First-principles data

With PET-OMAD-S (machine-learned potential), we obtain for Ba2CuZnSn2 (space group P-6m2) a single-crystal elastic constant C44 of 20.70 GPa, a VRH Poisson's ratio of 0.282, a polycrystalline longitudinal sound velocity of 3.296 km s⁻¹, a shear sound speed (polycrystalline) of 1.816 km s⁻¹ and a Debye temperature derived from elastic moduli of 194.2 K.
Calculations on ordered Hf0.25Zr0.75Pb2 (space group Cm) with DFT-r2SCAN yield a density of states N(E) averaged over approximately EF ± 0.4 eV of 0.388 states/eV per atom, a highest Gamma-point phonon wavenumber of the calculated cell of 155.3 cm-1 and a mixing enthalpy with respect to Cmcm ZrPb2 and Cmcm HfPb2 of -0.190 meV atom⁻¹.